Simulation summary

L12 PtAu<sub>3</sub>, ε_[111] = +0.5%, uniaxial by revPBE (remark: doubtful: the k-mesh, or the interpolation on it, may be too coarse) -> mean density of states in a window of roughly ±0.2 eV centred on E<sub>F</sub> 0.468 states/eV per atom, avg. Fermi velocity v<sub>F</sub> 6.646 10⁵ m/s
orthorhombic ditungsten carbide in Pnnm by GGA-PBE -> mean density of states in a window of roughly ±0.2 eV centred on E<sub>F</sub> 0.506 states/eV per atom